DFT results

hydroxylated m-ZrO2(-111) with 4.5 × 10¹⁴ bridging OH/cm², bis(ethylcyclopentadienyl)ruthenium adsorbed on a full inhibitor layer of butylphosphonic acid (bound by BuPO3H2 + OH* → PC4H10O3* + H2O; 4.5 per nm²), less one molecule per cell,, simulation cell cross-section 1.33 nm² by transition-state theory on ωB97M-V//r2SCAN+rVV10 (remark: not checked against measurements; the reference layer relaxed to a lower form; with estimated vibrations) => Arrhenius activation energy of molecular desorption (250 °C) 1.01 eV, log10 of the rate constant of molecular desorption in s⁻¹ (150 °C) 6.2, log10 of the rate constant of molecular desorption in s⁻¹ (250 °C) 8.5, log10 of the rate constant of molecular desorption in s⁻¹ (350 °C) 10.1
clean (110) surface of molybdenum, MoO2Cl2 adsorbed on a full inhibitor layer of aniline (bound by aniline → C6H6N* + ½ H2; 2.6 per nm²), simulation cell cross-section 1.54 nm² by transition-state theory on r2SCAN+rVV10 (remark: not checked against measurements; the adsorbed precursor is ionized, so this holds only at about one per cell; with estimated vibrations) => Arrhenius activation energy of molecular desorption (400 °C) 1.01 eV, log10 of the prefactor of molecular desorption in s⁻¹ (400 °C) 16.4, log10 of the rate constant of molecular desorption in s⁻¹ (250 °C) 6.7, log10 of the rate constant of molecular desorption in s⁻¹ (400 °C) 8.9, log10 of the rate constant of molecular desorption in s⁻¹ (550 °C) 10.3
NH2/NH-terminated amorphous Si3N4 (4.3 NH2/nm², 4.3 NH/nm²), SiH4 adsorbed, simulation cell cross-section 1.16 nm² by transition-state theory on HSE06-D3(BJ)//r2SCAN+rVV10 (remark: not checked against measurements; one patch of a glass that a learned potential made; the slab has a lower form) => Arrhenius activation energy of molecular desorption (250 °C) 0.37 eV, log10 of the rate constant of molecular desorption in s⁻¹ (150 °C) 10.3, log10 of the rate constant of molecular desorption in s⁻¹ (250 °C) 11.1, log10 of the rate constant of molecular desorption in s⁻¹ (350 °C) 11.7, log10 of the rate constant of molecular desorption in s⁻¹ (450 °C) 12.1
amorphous SiO2 with 4.1 OH per nm², bis(cyclopentadienyl)dimethylhafnium adsorbed on a full inhibitor layer of butylphosphonic acid (bound by BuPO3H2 + OH* → PC4H10O3* + H2O; 3.4 per nm²), less one molecule per cell,, 1.45 nm² cell by transition-state theory on rev-vdW-DF2//r2SCAN+rVV10 (remark: not checked against measurements; one patch of a glass that a learned potential made; the slab has a lower form; with estimated vibrations) => Arrhenius activation energy of molecular desorption (250 °C) 0.65 eV, log10 of the rate constant of molecular desorption in s⁻¹ (150 °C) 10.0, log10 of the rate constant of molecular desorption in s⁻¹ (250 °C) 11.5, log10 of the rate constant of molecular desorption in s⁻¹ (350 °C) 12.5
clean (0001) surface of ruthenium, tetrakis(dimethylamido)hafnium adsorbed on a full inhibitor layer of CF3COOH (bound by CF3COOH → C2O2F3* + ½ H2; 6.3 per nm²), simulation cell cross-section 1.57 nm² by transition-state theory on rev-vdW-DF2//r2SCAN+rVV10 (remark: not checked against measurements; the adsorbed precursor is ionized, so this holds only at about one per cell; with estimated vibrations) => Arrhenius activation energy of molecular desorption (250 °C) 0.69 eV, log10 of the rate constant of molecular desorption in s⁻¹ (150 °C) 10.9, log10 of the rate constant of molecular desorption in s⁻¹ (250 °C) 12.5
clean (110) surface of tungsten, butylphosphonic acid adsorbed, simulation cell cross-section 1.13 nm² by transition-state theory on r2SCAN+rVV10 => Arrhenius activation energy of molecular desorption (250 °C) 1.98 eV, log10 of the prefactor of molecular desorption in s⁻¹ (250 °C) 19.5, log10 of the rate constant of molecular desorption in s⁻¹ (150 °C) -4.1, log10 of the rate constant of molecular desorption in s⁻¹ (250 °C) 0.4, log10 of the rate constant of molecular desorption in s⁻¹ (350 °C) 3.4, log10 of the rate constant of molecular desorption in s⁻¹ (450 °C) 5.6
TiN (100), bare, isopropanol adsorbed, simulation cell cross-section 1.16 nm² by transition-state theory on optB88-vdW//r2SCAN+rVV10 (remark: not checked against measurements; its electronic state is in doubt) => Arrhenius activation energy of molecular desorption (250 °C) 0.81 eV, log10 of the rate constant of molecular desorption in s⁻¹ (150 °C) 7.1, log10 of the rate constant of molecular desorption in s⁻¹ (250 °C) 8.9, log10 of the rate constant of molecular desorption in s⁻¹ (350 °C) 10.2, log10 of the rate constant of molecular desorption in s⁻¹ (450 °C) 11.1
clean (111) surface of copper, tetrakis(dimethylamido)hafnium adsorbed on a full inhibitor layer of pivalic acid (bound by tBuCOOH → C5H9O2* + ½ H2; 3.4 per nm²), less one molecule per cell,, simulation cell cross-section 1.48 nm² by transition-state theory on r2SCAN+rVV10 (remark: not checked against measurements; the inhibitors move aside, over an unknown barrier; with estimated vibrations) => Arrhenius activation energy of molecular desorption (250 °C) 1.72 eV, log10 of the prefactor of molecular desorption in s⁻¹ (250 °C) 22.3, log10 of the rate constant of molecular desorption in s⁻¹ (150 °C) 1.8, log10 of the rate constant of molecular desorption in s⁻¹ (250 °C) 5.7, log10 of the rate constant of molecular desorption in s⁻¹ (350 °C) 8.4